Simulation summary

Pb₂ZrTiO₆ (PZT 50/50) (space group R3m), iron atom occupying a lead lattice site, at the 3a Wyckoff position with 9 O nearest neighbours, average distance 2.77 Å
functional: r2SCAN with HSE06 band edges
remark: a lower state may be missing; this method missed its lab check
highest thermodynamically stable charge state: 3 e

wurtzite cadmium sulphide, palladium interstitial defect
functional: DD-RSH-CAM
remark: a lower state may be missing; this method missed its lab check on levels
emission linewidth at 300 K for electron capture by the +1 charge state: 0.37 eV

monoclinic ZrO2 (space group P21/c), Ge on Zr's site next to Nb on Zr's site, charge -2, spin 1/2, about C1 symmetry, nucleus: Ge with 3 O at 1.95 to 2.02 Å, part of the defect, 3.09 Å from the atom with the most spin
functional: r2SCAN on HSE06 geometries
remark: the isotropic part lacks core polarization
isotropic ⁷³Ge hyperfine constant: 5.62 MHz
anisotropic ⁷³Ge hyperfine coupling constant b (A∥ = a + 2b): -0.25 MHz

reaction PtF* + H* → Pt* + HF* on Pt(111)
functional: harmonic transition-state theory on RPBE//rev-vdW-DF2
remark: the saddle is only one stage's, and another may be higher; DFT didn't follow the whole path
log10 of the forward reaction rate per site in s⁻¹ at unit coverages and 200 °C: 5.8
log10 of the forward reaction rate per site in s⁻¹ at unit coverages and 300 °C: 6.9
log10 of the forward reaction rate per site in s⁻¹ at unit coverages and 400 °C: 7.7
log10(k_rev/s⁻¹) at 300 °C, per site at unit coverages: 8.7